First-principles data

crystal, symmetry, case, theory, remark, isotropic part of the ²⁹Si hyperfine tensor [MHz], ²⁹Si anisotropic hyperfine parameter b (with A∥ = a + 2b) [MHz]
4H-silicon carbide, -, "Ag on the Si site (AgSi), 4H polytype, charge 0, spin 3/2, on the hexagonal site of Si, about C3v symmetry, nucleus: Si with 4 C at 1.85 to 1.89 Å, 3.13 Å from the atom with the most spin, mean of 3 alike", PBEsol on HSE06 geometries, the isotropic part lacks core polarization, 2.61, -0.39
diamond cubic silicon, Fd3̄m, "Au–Cr defect pair (Au_Si–Crᵢ), charge -1, spin 2, about Cs symmetry, nucleus: Si with 4 Si at 2.36 Å, 6.08 Å from the atom with the most spin, mean of 2 alike", PBEsol on HSE06 geometries, not a gapped ground state in this method; sensitive to the k-mesh; the isotropic part lacks core polarization, 0.94, 0.47
β-silicon nitride, P6₃/m, "interstitial Rh (Rhᵢ), charge 0, spin 1/2, about C1 symmetry, nucleus: Si with 4 N at 1.74 to 1.76 Å, 2.52 Å from the atom with the most spin", HSE06 hybrid DFT, the isotropic part lacks core polarization, 5.37, 0.30
monoclinic HfO2, P21/c, "F on O's site next to Si on Hf's site, charge 0, spin 1/2, on the O site with 3 Hf at a mean 2.08 Å, about C1 symmetry, nucleus: Si with 3 O at 1.68 to 1.72 Å, part of the defect and with the most spin", PBEsol on HSE06 geometries, the isotropic part lacks core polarization, -1769, -50.2
alpha-quartz silica, P3₂21, "Hf–N defect pair (HfSi–NO), charge +2, spin 1/2, about C1 symmetry, nucleus: Si with 4 O at 1.58 to 1.74 Å, 2.74 Å from the atom with the most spin", r2SCAN on HSE06 geometries, the isotropic part lacks core polarization, 7.09, -1.05
Si₂N₂O (disilicon dinitride oxide), Cmc2₁, "C–C defect pair (CN–CN), charge 0, spin 1, about C1 symmetry, nucleus: Si with 1 O at 1.63 Å, 2 N at 1.72 to 1.73 Å and 1 C at 1.80 Å, 3.55 Å from the atom with the most spin", HSE06 hybrid DFT, the isotropic part lacks core polarization, 19.3, -0.72
zinc-blende gallium phosphide, -, "N–Si defect pair (NP–SiGa), charge 0, spin 1/2, about Cs symmetry, nucleus: Si with 1 N at 1.83 Å and 3 P at 2.32 to 2.33 Å, part of the defect and with the most spin", r2SCAN on HSE06 geometries, probably depends on the cell's size; the isotropic part lacks core polarization, -269, -2.59
zinc-blende SiGe, -, "Ni on the Si site (NiSi), an ordered alloy, charge +1, spin 1/2, about C3v symmetry, nucleus: Si with 4 Ge at 2.40 Å, 7.86 Å from the atom with the most spin, mean of 3 alike", PBEsol on HSE06 geometries, "sensitive to the k-mesh; rough, as it's sensitive to the k-mesh; the isotropic part lacks core polarization", -2.76, -1.23
zircon-type hafnium silicate, -, "missing Si atom (VSi), charge +2, spin 2, about Cs symmetry, nucleus: Si with 5 O at 1.65 to 1.86 Å, part of the defect, 3.28 Å from the atom with the most spin", r2SCAN on HSE06 geometries, "a lower, rearranged state exists; the state is in doubt; the isotropic part lacks core polarization", 10.2, -0.10